bixbyite Y₂O₃, hafnium–zirconium defect pair (Hf(Y)–Zr(Y)), charge +1, spin 1/2, on the Y site with 6 O at a mean 2.28 Å and the Y site with 6 O at a mean 2.28 Å, about C1 symmetry, nucleus: Y with 6 O at 2.23 to 2.44 Å, 3.82 Å from the atom with the most spin | HSE06 (remark: hardly checked against measurements for such a metal; the isotropic part lacks core polarization) | ⁸⁹Y isotropic hyperfine coupling constant -20.0 MHz | ⁸⁹Y uniaxial hyperfine constant (A∥ − a_iso)/2 -2.61 MHz